DFT results

Task: estimate the RPBE//r2SCAN+rVV10 result for the removal of one surface atom as Ti(g) on rearranged form of bare C54-TiSi2(001), after adsorbing 11.5 O per nm² (1.57 nm² cell) (remark: not checked against measurements; a rebuilt layer, which a real surface needn't reach; an upper bound; r2SCAN+rVV10's magnetism here may be an artefact).
Answer: ΔE_removal at the most favorable site found, with any ligands drawn from the surface 6.19 eV

Task: estimate the r2SCAN+rVV10 result for the removal of one surface atom as GeBr4(g) on H-terminated Ge(111) (one H per top Ge atom) with 7.2 H per nm² replaced by Br (A = 1.25 nm² per surface cell) (remark: not checked against measurements; an upper bound).
Answer: ΔE_removal at the most favorable site found, with any ligands drawn from the surface 5.37 eV

Q: What does RPBE//r2SCAN+rVV10 give for the removal of one surface atom as SiCl(g) on 4H-SiC(000-1), with one H on each top C atom, after replacing 9.2 H per nm² by Cl (0.98 nm² cell) (remark: not checked against measurements; a rebuilt layer, which a real surface needn't reach; an upper bound; on the hexagonally stacked one of this polytype's two terraces)?
A: The ΔE_removal at the most favorable site found, with any ligands drawn from the surface is 4.69 eV.

Q: What does HSE06//r2SCAN+rVV10 give for the removal of one surface atom as AlF3(g) on initially clean α-Al2O3(0001) surface with 10.2 O atoms per nm² each replaced by 2 F (A = 1.37 nm² per surface cell) (remark: not checked against measurements; a rebuilt layer, which a real surface needn't reach; an upper bound)?
A: The ΔE_removal at the most favorable site found, with any ligands drawn from the surface is 3.17 eV.

Q: What does RPBE//r2SCAN+rVV10 give for the removal of one surface atom as H2O(g) on tetragonal SrTiO3(001) (TiO2 termination), clean at the outset, carrying 2.5 adsorbed HCl per nm² (A = 1.21 nm² per surface cell) (remark: not checked against measurements; an upper bound)?
A: The ΔE_removal at the most favorable site found, with any ligands drawn from the surface is 0.89 eV.

Task: estimate the HSE06//r2SCAN+rVV10 result for the removal of one surface atom as HfF4(g) on fluorinated (001) surface of monoclinic HfO2, with 7.6 bridging F per nm², after adsorbing 7.6 HF per nm² (A = 1.05 nm² per surface cell) (remark: not checked against measurements; a rebuilt layer, which a real surface needn't reach; an upper bound; the starting surface has a lower form).
Answer: ΔE_removal at the most favorable site found, with any ligands drawn from the surface 3.24 eV

Task: estimate the r2SCAN+rVV10 result for the removal of one surface atom as RhF3(g) on bare Rh(100) following fluorine adsorption, 10.5 × 10¹⁴ cm⁻² F added (A = 1.15 nm² per surface cell) (remark: not checked against measurements; an upper bound).
Answer: ΔE_removal at the most favorable site found, with any ligands drawn from the surface 4.82 eV

Q: What does r2SCAN+rVV10 give for the removal of one surface atom as Pd(g) on initially bare Pd(111), after adsorbing 15.3 Br per nm² (0.79 nm² cell) (remark: not checked against measurements; a rebuilt layer, which a real surface needn't reach; an upper bound; its electronic state is in doubt; r2SCAN+rVV10's magnetism here may be an artefact)?
A: The ΔE_removal at the most favorable site found, with any ligands drawn from the surface is 4.63 eV.

Q: What does HSE06//r2SCAN+rVV10 give for the removal of one surface atom as SiCl4(g) on clean (2×2) adatom-reconstructed Si(111) surface, with rest atoms, after uptake of 5.2 Cl atoms/nm² (A = 1.53 nm² per surface cell) (remark: not checked against measurements; a rebuilt layer, which a real surface needn't reach; an upper bound)?
A: The ΔE_removal at the most favorable site found, with any ligands drawn from the surface is 4.80 eV.